Simulation summary

compound	space group	theory	remark	net spin moment [μB per atom]
orthorhombic magnesium germanium nitride	-	r2SCANh	-	0.0
Ho₂Ir₂Zn	Immm, orthorhombic	r2SCAN meta-GGA	4f moments left out	0.0